We ran rev-vdW-DF2 on the reaction Al(CH3)3I* + ZrI3* → Al(CH3)2I* + Zr(CH3)I3* on Al-terminated D023-ZrAl3(110) (remark: the saddle is only one stage's, and another may be higher; the barrier may be too low, as DFT didn't follow the whole path; DFT didn't follow the whole path) and found that its d_TS(Al-C), breaking bond is 3.27 angstrom, its forming C-Zr bond distance at the TS is 2.62 angstrom, its rigid-slab imaginary frequency at the first-order saddle point, given as a positive number is 28 cm⁻¹, its q_ads(TS), net Bader charge is -1.20 e and its ZPE correction to the forward barrier is 0.01 eV.
When the reaction Al(CH3)2Cl* → Al(CH3)Cl* + CH3* on Al/Ir-terminated IrAl(110) precovered with 2.9 PF3 per nm² (1.02 nm² cell) is calculated with rev-vdW-DF2 (remark: the saddle has no imaginary mode on a rigid slab), the d_TS(Al-C), breaking bond is 3.90 angstrom, the q_ads(TS), net Bader charge is 0.23 e and the ZPE correction to the forward barrier is -0.07 eV.
When the reaction AlH(CH3)2Cl* + TiCl3* → Ti(CH3)Cl3* + AlH(CH3)Cl* on Al-terminated Al3Ti(110) is calculated with rev-vdW-DF2 (remark: a lower path, on which other bonds change too, may exist), the d_TS(Al-C), breaking bond is 2.53 angstrom, the forming C-Ti bond distance at the TS is 3.61 angstrom, the rigid-slab imaginary frequency at the first-order saddle point, given as a positive number is 96 cm⁻¹, the q_ads(TS), net Bader charge is -2.43 e and the ZPE correction to the forward barrier is 0.02 eV.
When the reaction Al(CH3CH(CH2)CH3)2* → Al(CH3CH(CH2)CH3)* + CH3CH(CH2)CH3* on Al/Cu-terminated η2-CuAl(001) (axes b < c < a) is calculated with rev-vdW-DF2, the d_TS(Al-C), breaking bond is 3.52 angstrom, the rigid-slab imaginary frequency at the first-order saddle point, given as a positive number is 20 cm⁻¹ and the ZPE correction to the forward barrier is -0.03 eV.
When the reaction Al(CH3)* → Al* + CH3* on Al/Rh-terminated RhAl(110) precovered with 15.8 Al per nm² (1.01 nm² cell) is calculated with rev-vdW-DF2, the d_TS(Al-C), breaking bond is 2.15 angstrom, the rigid-slab imaginary frequency at the first-order saddle point, given as a positive number is 19 cm⁻¹ and the ZPE correction to the forward barrier is -0.03 eV.
We ran rev-vdW-DF2 on the reaction Al(C2H5)3* → Al(C2H5)2* + C2H5* on Al-terminated γ-TiAl(110) precovered with 2.9 CH3CH(CH3)O per nm² (1.37 nm² cell) (remark: the saddle has no imaginary mode on a rigid slab) and found that its d_TS(Al-C), breaking bond is 2.56 angstrom, its q_ads(TS), net Bader charge is -0.81 e and its ZPE correction to the forward barrier is 0.00 eV.